crystal; space group; method; result
TaSnCrO₆; P3̄1c; r²SCAN+U; energy offset ΔE to the next same-spin valence band 0.00 eV
Ba4NiTa10O30; C2; r²SCAN+U; "electron occupation of the 5p subshell per barium atom 5.9; barycentre of the filled part of the Ba 5p band referenced to the valence band edge Ev -10.78 eV; electron occupation of the 3d subshell per nickel atom 8.2; barycentre of the filled part of the Ni 3d band referenced to the valence band edge Ev -3.17 eV; electron occupation of the 5d subshell per tantalum atom 2.3; barycentre of the filled part of the Ta 5d band referenced to the valence band edge Ev -3.92 eV"
La8CoRh2Ir; P2/m; r²SCAN; "electron occupation of the 4d subshell per rhodium atom 8.3; normalized first moment of the occupied Rh 4d projected density of states about EF -2.89 eV; electron occupation of the 5d subshell per iridium atom 8.0; normalized first moment of the occupied Ir 5d projected density of states about EF -3.00 eV"
ZnPd₃Sr₂As₄; P4̄m2; r²SCAN; "average Bader charge of Sr 1.43 e; average Bader charge of Pd -0.44 e; average Bader charge of Zn 0.45 e; average Bader charge of As -0.50 e"
Hg₃FrF₇; C2/m; r²SCAN; "E_above_hull 61 meV/atom; crystal density 8.51 g/cc; formation enthalpy with spin-orbit coupling -1.791 eV/atom"
C₅H₈N₄O₂; Pca2₁; r²SCAN + spin-orbit coupling; band gap Eg including spin-orbit coupling (r2SCAN) 5.22 eV
Sn₂Fe₈B₃; Pmmn; r²SCAN; ΔEf 0.0 eV/atom
Pu₂HgLiO₈; Cmmm; r²SCAN; electron effective mass 0.60 m_e
NiAuF; Cmc21; r²SCAN; "elastic stiffness constant C44 57.6 GPa; elastic stiffness constant C55 22.9 GPa; elastic stiffness constant C66 32.1 GPa"
Sn₆PdSr; Amm2; r²SCAN; "volume-normalized absorption cross section of a small nanosphere in water (400–700 nm) 12 μm²/μm³; volume-normalized absorption cross section of a small nanosphere in water (700–1350 nm) 3.1 μm²/μm³"
Y₂H₄Se; R3̄m; r²SCAN shifted to the HSE06 gap; "refractive index perpendicular to the c axis at 589 nm 3.06; n (E ∥ c, λ = 589 nm) 2.72"
NaO₂ (sodium hyperoxide); Pnnm; r²SCAN shifted to the HSE06 gap; "a-axis refractive index at 589 nm 1.59; refractive index nb at 589 nm 1.58; n (E ∥ c, λ = 589 nm) 1.48"
Cr₃W₂B₄; P2₁/c; r²SCAN; "DOS(EF) (with SOC) 0.55 per eV per atom; binding energy per atom relative to free atoms (SOC included) 5.98 eV/atom"
NiCo; Pmmn; r²SCAN; ⟨ε2^inter⟩ (800–2500 nm) 37
Mo₄NbHf; Cmmm; r²SCAN; "CIE 1976 lightness 81; colour parameter a* 0.00; b* (CIELAB color) -1; chroma C* 1"
trirutile MoCr₂O₆; -; r²SCAN+U; "maximum spin moment within an atomic sphere 2.36 μ_B; min E(other magnetic orders) − min E(altermagnetic orders) -21 meV per magnetic atom"
La2Si3O9; P63/m; r²SCAN; "electric field gradient Vzz at La 12.7 ×10²¹ V/m²; lanthanum electric field gradient (EFG) asymmetry parameter 0.00; La quadrupolar coupling magnitude 63.1 MHz; highest pure quadrupole resonance frequency of lanthanum 13.5 MHz; electric field gradient Vzz at Si 2.91 ×10²¹ V/m²; silicon electric field gradient (EFG) asymmetry parameter 0.58"
Ti₃MnO₈; P6₃mc; r²SCAN+U; cell volume per atom 11 A^3/atom
In₂ZnCu₈; Immm; r²SCAN; "bandwidth of hyperbolic dispersion 0.00 eV; ⟨ε2^inter⟩ (800–2500 nm) 35"
CuNiLaSi₂; I4̄m2; r²SCAN; "minimum Cu–Si interatomic distance 2.38 Å; minimum Ni–Si interatomic distance 2.38 Å; minimum La–Si interatomic distance 3.18 Å"
Li₂RbTeCl; I4mm; r²SCAN+rVV10; electron effective mass 0.46 m_e
TaTl₂Br₄Cl₂; C2/m; r²SCAN+rVV10; "conduction-band density-of-states effective mass 5.4 m_e; effective density of states in the conduction band at 300 K 3.1e+20 cm^-3; energy separation to the next conduction band of the same spin 0.04 eV; effective mass of a hole (m*h) 4.0 m_e; hole density-of-states effective mass 5.6 m_e; effective valence band density of states (300 K) 3.3e+20 cm^-3"
AlSr₃As₃; Pnma; r²SCAN+rVV10; "electron occupation of the 3p subshell per aluminum atom 1.9; electron occupation of the 4s subshell per arsenic atom 1.7; barycentre of the filled part of the As 4s band referenced to the valence band edge Ev -9.85 eV; electron occupation of the 4p subshell per arsenic atom 4.6; barycentre of the filled part of the As 4p band referenced to the valence band edge Ev -1.58 eV"
CoKS₂; P3̄m1; r²SCAN; energy spacing of the two uppermost valence bands 0.04 eV
C₄H₁₀Sb; P1̄; r²SCAN+rVV10; "E_above_hull 109 meV/atom; atomization energy per atom 3.90 eV/atom; crystal density 2.05 g/cc; formation enthalpy with spin-orbit coupling -0.105 eV/atom"
TmLiSiO₄; Pnma; r²SCAN; bulk modulus 99 GPa
VS₃O₉; Cc; r²SCAN+U shifted to the HSE06 gap; "static index of refraction (electronic only) 2.06; high-frequency dielectric constant ε∞ 4.23; optical birefringence (λ → ∞) 0.511; birefringence value (Δn) at λ = 589 nm 1.578; threshold energy for direct absorption of 1 per micrometer 1.58 eV; calculated onset energy in excess of the band gap Eg 0.01 eV"
Mo₆CaTe₈; R3̄; r²SCAN+rVV10; bulk resistivity times mean free path along the axis where the product is largest 128 ×10⁻¹⁶ Ω m²
In₄Au₆Ba; P6̄; r²SCAN; ΔEf -0.4 eV/atom
Sn₂IrCoTa₂; Pm; r²SCAN; cell volume per atom 19 A^3/atom
Pd13B2; P-1; r²SCAN; "plasma energy ħω_p 4.20 eV; root-mean-square Fermi velocity 3.59 ×10⁵ m/s; ρ0λ product 12.3 ×10⁻¹⁶ Ω m²; smallest principal plasma frequency 3.83 eV; maximum plasma energy ħω_p 4.46 eV; best-axis ρλ 11.0 ×10⁻¹⁶ Ω m²"
PdV₂C; R3̄m; r²SCAN; "volume-normalized absorption cross section of a small nanosphere in water (400–700 nm) 13 μm²/μm³; volume-normalized absorption cross section of a small nanosphere in water (700–1350 nm) 4.1 μm²/μm³"